crystal; system; theory; a_iso(⁷Li) [MHz]; anisotropic ⁷Li hyperfine constant b (A∥ = a + 2b) [MHz]; CQ(⁷Li) [MHz]; asymmetry parameter of the electric-field-gradient (EFG) tensor; local spin population from Voronoi analysis [electrons]
β-gallium sesquioxide; N-Li pair (N_O–Li_Ga), charge +1, spin 1, on the Ga site with 4 O at a mean 1.84 Å and the O site with 3 Ga at a mean 1.91 Å, about C1 symmetry, nucleus: Li with 3 O at 1.76 to 1.92 Å and 1 N at 2.36 Å, part of the defect, 2.36 Å from the atom with the most spin; HSE; 1.40; 2.02; 0.42; 0.48; 0.009